interstitial O near the interface of amorphous HfO2 on amorphous In2O3, 0.0 Å into the amorphous HfO2 from interface 1, bonded to 1 Hf + 2 O at charge +2, bonded to 2 Hf + 1 In at charge -2, Fermi level at the VBM of amorphous In2O3, against O2 molecules
functional: HISS
remark: one site in one model; not checked against measurements
formation energy of the +1 charge state: -0.85 eV
formation energy of the 0 charge state: 0.59 eV
formation energy of the -2 charge state: 5.32 eV

F_O in amorphous In-Ga-Zn-O (In:Ga:Zn = 1:3:2), relative to half a molecule each of F2 and O2, electron chemical potential at the CBM, O site originally bonded to Ga at 1.85, 1.87 and 1.89 Å
functional: HSE06 hybrid DFT
remark: a learned potential made the glass; not checked against measurements; one site in one model
energy required to form the defect in charge state +1: 0.68 eV

COOH adsorbed on Rh(211) precovered with 2.8 CH2CHCH2 per nm², 1.07 nm² cell
functional: RPBE//rev-vdW-DF2
remark: the same calculation in rev-vdW-DF2 missed its lab check on clean surfaces
formation energy relative to H2O(g), CH4(g) and H2(g): 2.23 eV
change in E_ads with respect to the pristine surface (positive = less strongly bound): 0.54 eV

SiHCH2CHCH2 on the Ni/Si-terminated NiSi(010) surface (b < a < c setting)
functional: rev-vdW-DF2
remark: this method missed its lab check
formation energy relative to CH4(g), SiH4(g) and H2(g): 0.74 eV